Q: What does GGA-PBEsol give for an indium substitutional on zinc (InZn) in hexagonal ordered Mg2.5Zn0.5Ga [P63/mmc] (1 in 6) (remark: doubtful)?
A: The density of states within about 0.4 eV of the Fermi level is 0.284 states/eV per atom.

Task: estimate the rev-vdW-DF2 result for a neutral iridium antisite on the titanium site (IrTi) (site 1 of 2) in tetragonal Ti5TaIr2 [P-4m2] (32-atom cell).
Answer: density of states within about 0.4 eV of the Fermi level 1.089 states/eV per atom

Q: What does GGA-PBEsol give for a mercury substitutional on indium (HgIn) (6-fold site) in trigonal Sr2In [P31m] (1 in 9)?
A: The density of states within about 0.4 eV of the Fermi level is 0.958 states/eV per atom.

Q: What does GGA-PBEsol give for Ge substituting for Pd (4-fold site) in Pd2Si [P31m] (1 in 18)?
A: The density of states within about 0.4 eV of the Fermi level is 0.230 states/eV per atom.

Task: estimate the r²SCAN result for a neutral titanium antisite on the zinc site (TiZn) in trigonal Ti6ZnAs2 [P31m] (54-atom cell).
Answer: density of states within about 0.4 eV of the Fermi level 0.728 states/eV per atom

Q: What does HSE give for the neutral silver vacancy (VAg) (site 1 of 2) in tetragonal Ag2MnAlS4 [I-4] (32-atom cell) (remark: doubtful: the average over energy may be far from the value at the Fermi level itself, and can even change the other way)?
A: The density of states within about 0.4 eV of the Fermi level is 0.294 states/eV per atom.

Task: estimate the DFT-LDA result for NpP [Fm-3m].
Answer: density of states within about 0.4 eV of the Fermi level 3.056 states/eV per atom, spin polarisation near the Fermi level 78.80 % and largest spin moment on one atom 3.214 μB
Experiment gives NpP (Fm-3m) an ordered moment of 1.8 μB (NaCl type, for Np, smaller of two moments in 3+3- structure).

Q: What does HSE12s give for tetragonal Pt9Sn2Sb [P4/mmm]?
A: The density of states within about 0.4 eV of the Fermi level is 0.289 states/eV per atom.